Calculated properties

RhCo [P-6m2], -1.2% biaxial strain in the (10-10) plane / SevenNet-l3i5 (machine-learned potential) / V/N 12.4 Å^3/atom
trigonal ordered In0.75Al0.25Sb [P3m1, trigonal] / DFT-PBEsol / V/N 33.3 Å^3/atom